Computed values

According to r2SCAN, scandium niobium oxide (ScNb2O6) (space group P21) has a shortest Nb–X distance (X in the first shell) of 1.928 Å and a longest Nb bond length in the first coordination shell of 2.085 Å.

At the r2SCAN level, the Nb-Fe-Bi compound Nb6FeBi2 (space group P-62m) (-4.5% biaxial strain in the (11-20) plane, other dimensions held) (remark: doubtful: the cells may differ in a second way, such as a distortion that only some of them made, so their differences needn't come from the stated change) shows a shortest Nb–X distance (X in the first shell) of 2.408 Å.

At the r2SCAN level, ordered Nb3In0.5Ga0.5 (space group Pm-3) (+2.4% uniaxial strain along [111]) (remark: doubtful: the cells may differ in a second way, such as a distortion that only some of them made, so their differences needn't come from the stated change) shows a shortest Nb–X distance (X in the first shell) of 2.550 Å and a longest Nb bond length in the first coordination shell of 3.295 Å.

At the HSE06 level, fergusonite YNbO4 (space group C2/c) shows a shortest Nb–X distance (X in the first shell) of 1.842 Å and a longest Nb bond length in the first coordination shell of 1.912 Å.

According to HSE06, barium lanthanum niobium oxide (Ba2LaNbO6) (space group C2/m) has a shortest Nb–X distance (X in the first shell) of 1.995 Å and a longest Nb bond length in the first coordination shell of 1.995 Å.

According to HSE06, monoclinic aluminum orthoniobate (space group C2/m) has a shortest Nb–X distance (X in the first shell) of 1.780 Å and a longest Nb bond length in the first coordination shell of 2.305 Å.

At the HSE06 level, N-niobia (space group C2/m) shows a shortest Nb–X distance (X in the first shell) of 1.735 Å.